Ba3Mo2O7 (space group I4/mmm) / r2SCAN+U, with HSE06's ε∞ / ε(0) 19.7